Simulation summary

crystal  system  method  remark  C_Q (e²qQ/h) of ⁷¹Ga [MHz]  quadrupolar asymmetry parameter η_Q
InGaZnO4 in the amorphous phase  Ga atom (neighbours O at 1.89, 1.90, 1.95, 2.02 and 2.03 Å; nearest metal Zn at 2.86 Å; 3.19 Å from the defect) at interstitial H (charge +1; as a hydroxyl; nearest metals Ga at 2.6 Å, In at 2.6 Å, Zn at 2.6 Å, Zn at 2.9 Å and Ga at 3.2 Å)  HSE06 on r2SCAN geometries  such values missed their lab check; a learned potential made the glass; includes a lasting rearrangement of the glass  -15.5  0.42